| formula | symmetry | functional | result |
|---|---|---|---|
| Zr5TaFe4 | P4/mmm, #123 | DFT-r2SCAN | Zr 4d PDOS at E_F (states/eV/Zr atom) 0.51; Ta 5d PDOS at E_F (states/eV/Ta atom) 0.97; Fe 3d PDOS at E_F (states/eV/Fe atom) 0.56 |
| CaLa3Bi4 | Pm-3m, #221 | r²SCAN+rVV10 | Ca 3d PDOS at E_F (states/eV/Ca atom) 0.26; La 5d PDOS at E_F (states/eV/La atom) 0.25; La 4f PDOS at E_F (states/eV/La atom) 0.10; Bi 6s PDOS at E_F (states/eV/Bi atom) 0.002; Bi 6p PDOS at E_F (states/eV/Bi atom) 0.79 |
| Zr5Ru4In | P4/mmm, #123 | DFT-r2SCAN | Zr 4d PDOS at E_F (states/eV/Zr atom) 0.35; Ru 4d PDOS at E_F (states/eV/Ru atom) 0.20; In 5s PDOS at E_F (states/eV/In atom) 0.023; In 5p PDOS at E_F (states/eV/In atom) 0.20 |
| Ba2In | Pnma, #62 | DFT-r2SCAN | Ba 5d PDOS at E_F (states/eV/Ba atom) 0.84; In 5s PDOS at E_F (states/eV/In atom) 0.025; In 5p PDOS at E_F (states/eV/In atom) 1.84 |
| Ti3RuPd2 | P4/mmm, #123 | DFT-r2SCAN | Ti 3d PDOS at E_F (states/eV/Ti atom) 0.84; Ru 4d PDOS at E_F (states/eV/Ru atom) 0.16; Pd 4d PDOS at E_F (states/eV/Pd atom) 0.24 |
| SrMg2ZnIn4 | R-3m, #166 | DFT-r2SCAN | Sr 4d PDOS at E_F (states/eV/Sr atom) 0.45; Zn 3d PDOS at E_F (states/eV/Zn atom) 0.007; In 5s PDOS at E_F (states/eV/In atom) 0.065; In 5p PDOS at E_F (states/eV/In atom) 0.35 |
| Mo2Ga2C | P6_3/mmc, #194 | DFT-r2SCAN | Mo 4d PDOS at E_F (states/eV/Mo atom) 0.73; Ga 4s PDOS at E_F (states/eV/Ga atom) 0.010; Ga 4p PDOS at E_F (states/eV/Ga atom) 0.11; C 2p PDOS at E_F (states/eV/C atom) 0.034 |
| Ba3CaPt | Pm-3m, #221 | DFT-r2SCAN | Ba 5d PDOS at E_F (states/eV/Ba atom) 0.62; Ca 3d PDOS at E_F (states/eV/Ca atom) 0.52; Pt 5d PDOS at E_F (states/eV/Pt atom) 0.043 |
| NiRuCuSi | F-43m, #216 | DFT-r2SCAN | Ni 3d PDOS at E_F (states/eV/Ni atom) 0.50; Ru 4d PDOS at E_F (states/eV/Ru atom) 0.82; Cu 3d PDOS at E_F (states/eV/Cu atom) 0.18; Si 3p PDOS at E_F (states/eV/Si atom) 0.10 |
| Cr3CoN | Cmcm, #63 | DFT-r2SCAN | Cr 3d PDOS at E_F (states/eV/Cr atom) 0.78; Co 3d PDOS at E_F (states/eV/Co atom) 0.59; N 2p PDOS at E_F (states/eV/N atom) 0.17 |
| Sc4Ti2Ge3N3 | C2/c, #15 | DFT-r2SCAN | Sc 3d PDOS at E_F (states/eV/Sc atom) 0.34; Ti 3d PDOS at E_F (states/eV/Ti atom) 0.81; Ge 4s PDOS at E_F (states/eV/Ge atom) 0.011; Ge 4p PDOS at E_F (states/eV/Ge atom) 0.13; N 2p PDOS at E_F (states/eV/N atom) 0.040 |
| Rh4Zn3Si | I4/mmm | DFT-r2SCAN | Rh 4d PDOS at E_F (states/eV/Rh atom) 0.40; Zn 3d PDOS at E_F (states/eV/Zn atom) 0.014; Si 3p PDOS at E_F (states/eV/Si atom) 0.14 |